Task: estimate the r2SCAN ΔSCF result for an In atom (neighbours O at 2.08, 2.09, 2.11, 2.13 and 2.16 Å; nearest metal Zn at 3.12 Å; 2.65 Å from the defect) at interstitial H (charge +1; as a hydroxyl; nearest metals Zn at 2.4 Å, In at 2.5 Å, Zn at 2.6 Å, In at 2.7 Å and Zn at 2.7 Å) in amorphous indium zinc oxide with an atomic In:Zn ratio of 1:1 (remark: not checked against measurements; a learned potential made the glass; includes a lasting rearrangement of the glass; without the cell's charged background, about 0.2 eV higher per unit of positive charge).
Answer: In 3d XPS binding energy shift vs. the mean over In atoms in the defect-free film 0.20 eV

Task: estimate the transition-state theory on r2SCAN+rVV10 result for the reaction O-H* + Hf(MeCp)2Me(OMe) → O-Hf(MeCp)2(OMe)* + CH4 (Hf(MeCp)2Me(OMe) = methoxo(methyl)bis(methylcyclopentadienyl)hafnium) at a full inhibitor layer of butylphosphonic acid (bound by BuPO3H2 + OH* → PC4H10O3* + H2O; 3.4 per nm²) on amorphous SiO2 with 4.1×10¹⁴ OH/cm² (10 Pa gas pressure, 1.45 nm² cell) (remark: not checked against measurements; from a constrained structure, not a true saddle; one patch of a glass that a learned potential made; the slab has a lower form; with estimated vibrations).
Answer: log10 A (s⁻¹), reaction from the adsorbed state, 250 °C 11.2 and common logarithm of the forward reaction rate coefficient (per second, from the adsorbed state) at 250 °C -32.4

Task: estimate the r2SCAN ΔSCF on r2SCAN+rVV10 geometries result for a surface O atom (bonded to 5 Al; 2.2 Å below the adsorbate-free surface's top heavy atom) beside reacted Ta(NMe2)5 (split into C8H24N4Ta (on Al and O) and C2H6N (on Al)) on bare α-Al2O3(0001) (coverage 0.73 per nm²) (remark: its lab check passed, but had no case like this; other products may be lower).
Answer: O 1s BE (vs. E_vac of the adsorbate-free surface, one-point calibration to experiment) 535.54 eV, O 1s core-level shift with respect to the substrate line 0.20 eV, initial-state component of the O 1s binding energy shift with respect to the substrate line 0.31 eV and relaxation contribution to the O 1s chemical shift with respect to the substrate peak -0.11 eV

Task: estimate the r2SCAN+rVV10 result for a tetragonal PbTiO3(001) thin film (space group P4mm) with platinum (001) top and bottom electrodes shorted together (17 cation planes thick, ending in PbO, fcc Pt strained to fit the film, abrupt single-domain model, with Ca in place of all the outermost cations at its top interface, polarized toward the top interface) (remark: not checked against measurements; carriers spilled into the film in r2SCAN+rVV10, so barriers and fields reflect a pinned band edge, not the interface).
Answer: top-contact Schottky barrier for electrons minus that of the stoichiometric contact -1.28 eV

Task: estimate the DFT (r2SCAN) result for F on O's site in amorphous In-Ga oxide (In:Ga = 1:1) (at an O site originally bonded to Ga at 1.98 Å, Ga at 2.04 Å, In at 2.16 Å, In at 2.54 Å) (remark: a learned potential made the glass; not checked against measurements; one site in one model; in a larger cell the conduction band may take its electrons).
Answer: transition level (+/-) below E_c -0.95 eV

Task: estimate the LDA on r2SCAN+rVV10 geometries result for an m-Hf0.5Zr0.5O2 (-111) slab in vacuum (P21/c, 6 cation layers) (Hf and Zr in alternate planes, bare, doped with 1 Ge for Hf per 44 Å² cell, dopants in the second cation layer) (remark: not checked against measurements).
Answer: energy to incorporate germanium from rutile-structured GeO2 while expelling monoclinic HfO2 1.040 eV per Ge and dopant-induced shift in the vacuum-level step ΔE_vac (dopant side minus far side) -0.09 eV

Task: estimate the DFT (r2SCAN) result for an In atom (with a share of the trapped electrons; neighbours O at 2.08, 2.16 and 2.19 Å; H at 2.24 Å; nearest metal Zn at 2.56 Å; 1.97 Å from the defect) at an O vacancy holding one H (charge -1; as H on metal; the missing O was bonded to 2 In and 2 Zn; nearest metals Zn at 1.8 Å, In at 2.0 Å, Zn at 2.3 Å, In at 2.7 Å and In at 3.7 Å) in amorphous mixed oxide of indium, gallium and zinc in the atomic proportions 5:1:6 (remark: such values missed their lab check, which had only other elements; a learned potential made the glass; it may ionize in a larger cell; metals trap two of the electrons, and in HSE06 such forms are almost never as stable as charge +1).
Answer: indium-115 quadrupolar coupling C_Q 253 MHz and quadrupolar asymmetry 0.84

Task: estimate the optB88-vdW on rev-vdW-DF2 geometries result for an ordered monolayer of the alkyne C14H26 (R-C≡CH → RCC* + ½ H2, R = dodecyl) on bare Co(0001) substrate (coverage 5.44 molecules nm⁻², 2 per surface cell) (remark: not checked against measurements).
Answer: energy of reaction per attached molecule starting from the unfunctionalised substrate and the gas (negative if downhill) -3.11 eV

Q: What does LAK on r2SCAN geometries give for an In atom (bonded to 6 O; to 5 O without the defect; 3.35 Å from the defect) at an O vacancy holding one H (charge +1; as H on metal; the missing O was bonded to 3 In; nearest metals In at 1.9 Å, In at 2.2 Å, In at 2.8 Å, In at 3.3 Å and In at 3.6 Å) in amorphous In-Ga-Zn oxide (In:Ga:Zn = 10:1:1) (remark: such values missed their lab check, which had only other elements; a learned potential made the glass)?
A: The indium-115 quadrupolar coupling C_Q is 137 MHz.

Q: What does r2SCAN+rVV10 give for a top Hf atom (originally bonded to already come out onto the surface, 6.3 Å from its site, and has 6 F) carrying 3 Br (the surface has 3 F fewer) on F-covered monoclinic HfO2(-111), 18.3 F atoms/nm² (restructured surface, 1.31 nm² supercell) (remark: the surface has many rebuilt forms, and lower ones may exist; the surface is metastable, as it has a lower form)?
A: The net Bader charge on the Hf atom is 2.49 e, the total net charge on the ligands (Bader) is -1.69 e, the outward movement of the Hf atom is 0.01 Å, the shortest bond distance from the Hf atom to the surface is 2.17 Å and the N_b(Hf–surface), remaining is 3.

Q: What does hybrid DFT (HSE06) give for tetragonal ZrO2:Ce (P42/nmc, Ce at 3.12% of cations) (zero stress, one Zr31CeO64 special quasirandom structure (SQS)) (remark: not checked against measurements)?
A: The ε_∞ (mean) is 4.77.

Q: What does r2SCAN+rVV10 give for the reaction BCl3(g) → BCl2* + Cl* (dissociative adsorption) at two neighbouring top atoms (bare Si and bare Si) on Si(111) surface with its remaining dangling bonds terminated by H (1.15 nm² simulation cell) (remark: not checked against measurements)?
A: The E_rxn (product vs. separated reactants) is -2.60 eV.

Q: What does r2SCAN+rVV10 give for single Pt atom on S-deficient freestanding monolayer GaS, one S atom removed from the top surface (at the energy maximum along the penetration reaction coordinate) (remark: the path crosses beside the opening)?
A: The energy cost of deforming the sheet is 2.53 eV.

Task: estimate the hybrid DFT (HSE06) result for Nb on Ge's site in diamond-cubic Ge (Fd-3m) (remark: an unsure finite-size correction; spin-orbit coupling matters here, and is left out; less sure for a partly filled d or f shell; this method missed its lab check).
Answer: donor level (+/0) above E_v 0.16 eV and donor ionization energy (+/0) 0.60 eV

Q: What does DFT (LDA) give for wurtzite-structure GaN containing 16.7 at.% calcium and 16.7 at.% titanium relative to total cations ((0001) thin film under -2% biaxial strain, one quasirandom Ga32Ca8Ti8N48 supercell) (remark: not checked against measurements)?
A: The static k value perpendicular to the c-axis at fixed strain is 11.69 and the ε_∥(0) for E ∥ c at fixed strain is 13.62.

Task: estimate the r2SCAN + Boltzmann transport with a constant mean free path result for orthorhombic InPdCa (Pnma) (DFT-r2SCAN optimised structure, b_0 < a_0 < c_0) (remark: this method missed its lab check; so anisotropic that a polycrystal's value can lie far from the mean).
Answer: apparent carrier conc. n_Hall at 295 K (from magnitude of avg. R_H) 3.10 ×10²² cm⁻³ and 295 K Hall mobility per nm of MFP 1.20 cm2/V·s